Computed values

| compound | space group | system | method | remark | result |
|---|---|---|---|---|---|
| amorphous SiO2 with 4.1 OH per nm² | - | N atom (in a molecule with no bond to the surface; bonded to 2 N; accepting an H bond from O) of intact adsorbed benzotriazole, coverage 0.69 per nm² | r²SCAN ΔSCF on r²SCAN+rVV10 geometries | not checked against measurements; one small patch, and a learned potential made the glass; the surface is metastable, as it has a lower form | core-level N 1s binding-energy shift (relative to N bonded to 2 N in gaseous benzotriazole) 0.21 eV; initial-state part of the N 1s shift (relative to N bonded to 2 N in gaseous benzotriazole) 1.09 eV; final-state (screening) part of the N 1s shift (relative to N bonded to 2 N in gaseous benzotriazole) -0.88 eV |
| the gas-phase dissociative electron attachment e⁻ + InMe(OMe)2 → In(OMe)2 + CH3⁻ | - | - | B2GP-PLYP-D3(BJ)//ωB97X-D3(BJ) | not checked against measurements | minimum energy thermochemically required for the reaction at 0 K 2.58 eV |
| bare TiN(100) surface | - | reaction InMe3 → InMe2* + Me* (InMe3 = trimethylindium), 1.16 nm² cell, gas at 10 Pa | transition-state theory on r²SCAN+rVV10 | this method missed its lab check on sticking probabilities; a structure isn't fully relaxed; the product can fall back, so it assumes a further step that takes 1 s | base-10 logarithm of the per-site net rate in s⁻¹ at 150 °C, assuming no competing reactions -2.5; base-10 logarithm of the per-site net rate in s⁻¹ at 250 °C, assuming no competing reactions -2.7; base-10 logarithm of the per-site net rate in s⁻¹ at 350 °C, assuming no competing reactions -4.5; base-10 logarithm of the per-site net rate in s⁻¹ at 450 °C, assuming no competing reactions -5.8 |
| 4H-silicon carbide | - | manganese atom occupying a silicon lattice site (MnSi), 4H polytype, charge 0, spin 3/2, on the hexagonal site of Si, about C3v symmetry, nucleus: C with 3 Si at 1.87 to 1.89 Å and 1 Mn at 1.97 Å, 1.97 Å from the atom with the most spin, mean of 3 alike | HSE06 | may be spin-contaminated | ¹³C Fermi contact term a -21.4 MHz; b(¹³C) (where A∥ = a + 2b) -4.54 MHz; Voronoi atomic spin population ρ -0.168 electrons; s-orbital spin population in the atom's PAW sphere -0.013 electrons; spin-up minus spin-down p occupation in the atom's PAW sphere -0.113 electrons |
| the aqueous equilibrium [SbF3(H2O)2] + F⁻ ⇌ [SbF4(H2O)]⁻ + H2O | - | - | ωB97M-V/SMD//B3LYP-D4 with 12 explicit outer waters plus a DLPNO-CCSD(T) correction found without them | the same calculation in ωB97M-V/SMD missed its lab check; the method's mean absolute error on like measurements is 2.3 log units | base-10 logarithm of the binding constant K at 25 °C 3.7 |
| gas-phase reaction SeH(SiH3) → SeH + SiH3 | - | - | a collision-limit estimate on CCSD(T)//PBE0-D3(BJ) | not checked against measurements | upper bound on log10(k∞/s⁻¹) at 200 °C -18.0; upper bound on log10(k∞/s⁻¹) at 300 °C -11.9; upper bound on log10(k∞/s⁻¹) at 400 °C -7.7 |
| gaseous RhCl3 | - | 10 Pa in 100 Pa of N2 | ωB97M-V//PBE0-D3(BJ) | not checked against measurements; a ground state's spin is unsure | log₁₀ of the equilibrium monomer fraction on a formula-unit basis at 100 °C -6.7; log₁₀ of the equilibrium monomer fraction on a formula-unit basis at 200 °C -3.8; log₁₀ of the equilibrium monomer fraction on a formula-unit basis at 300 °C -2.0; log₁₀ of the equilibrium monomer fraction on a formula-unit basis at 400 °C -0.8 |
| CF3COOH adsorbed on Mo(110), with half a layer of O in threefold hollows (2×1) | - | coverage 0.89 per nm², intact | vdW-DF2 | not checked against measurements; at best metastable, as a reacted form is lower in r2SCAN+rVV10 | electronic adsorption energy ΔE_ads, exothermic negative -0.73 eV |
| m-ZrO₂ (111) slab in vacuum (P21/c, 5 cation layers) | - | with 2 × (O replaced by 2 F) on each face per 49 Å² cell | one-shot HSE06 on r²SCAN+rVV10 orbitals and geometries | not checked against measurements | surface energy γ (mean of both faces, relative to the crystal and free HF and H2O at 0 K) -0.04 J/m2; E_form referenced to monoclinic P21/c bulk and free molecular HF and H₂O at 0 K -13.1 meV per cation; substitution energy per O replaced with 2 F, relative to the clean slab, with HF as reactant and H₂O as by-product (negative if exothermic) -1.981 eV; change in ionization potential relative to the bare film (from the bulk VBM, averaged over both surfaces) 1.26 eV |
| TiB2 | P6/mmm | H migration by the interstitial mechanism, no tunneling, in the fastest direction, within the (001) plane | r²SCAN + harmonic transition-state theory | not checked against measurements | common logarithm of the diffusion constant in m² s⁻¹ at 100 °C -14.2; common logarithm of the diffusion constant in m² s⁻¹ at 400 °C -10.9; common logarithm of the diffusion constant in m² s⁻¹ at 800 °C -9.4; activation energy for diffusion from the Arrhenius slope at 400 °C 0.54 eV; log₁₀[D₀/(m² s⁻¹)] at 400 °C -6.9 |
| elementary step SiCl₂CH₃* + * → CH₃* + SiCl₂* on tetragonal WSi₂(112) with Si termination | - | - | rev-vdW-DF2 | this method missed its lab check; only an estimate, as no saddle converged | forward barrier Ea,fwd, referenced to the adsorbed reactant 0.98 eV |
| Si(111):H (1 H per top Si) | - | etch step (*Si)3Si• + CCl4(g) → (*Si)3SiCl + CCl3(g) (the dangling bond taking Cl from CCl4), 1.15 nm² cell | HSE06-D3(BJ)//r²SCAN+rVV10 | not checked against measurements | E_ads of the reactant (negative if bound) -0.48 eV; energy of reaction for infinitely separated reactants and products -1.43 eV; reaction energy from separated reactants to adsorbed products -1.76 eV; E_des of the gaseous product 0.33 eV |